DFT results

| compound | system | method | remark | Fermi level, counted upwards from the conduction band minimum, at which the ion takes two electrons and parts into a neutral O vacancy and a distant ion (charge +1) [eV] |
|---|---|---|---|---|
| substitutional fluorine impurity (F_O) in amorphous In-Ga-Zn-O of composition In:Ga:Zn = 1:1:2 | at an O site originally bonded to Zn at 1.97 Å, Zn at 2.07 Å, In at 2.13 Å, In at 2.29 Å | hybrid DFT (HSE06) | a learned potential made the glass; not checked against measurements; one site in one model | 0.55 |
| F on O's site in amorphous Ga-Zn oxide (Ga:Zn = 1:5) | at an O site originally bonded to Zn at 1.96 Å, Zn at 2.00 Å, Zn at 2.02 Å, Zn at 2.03 Å | DD-PBE0 | a learned potential made the glass; not checked against measurements; one site in one model | -0.24 |